DFT results

1. amorphous HfO₂ with 6.7 OH per 100 Å² of surface, reaction C8H17S* + H2O → OctSH + OH* at a full inhibitor layer of 1-octanethiol (bound by OctSH + OH* → C8H17S* + H2O; 4.2 per nm²), 1.19 nm² cell, gas at 10 Pa: transition-state theory on rev-vdW-DF2//r2SCAN+rVV10 (remark: r2SCAN+rVV10 missed its lab check on layers' densities and losses; one patch of a glass that a learned potential made; the loss may only thin the layer) log10 of the net turnover frequency in s⁻¹ at 150 °C, neglecting competing reactions 2.5, log10 of the net turnover frequency in s⁻¹ at 250 °C, neglecting competing reactions 2.5, log10 of the net turnover frequency in s⁻¹ at 350 °C, neglecting competing reactions 2.2, log10 of the net turnover frequency in s⁻¹ at 450 °C, neglecting competing reactions 2.0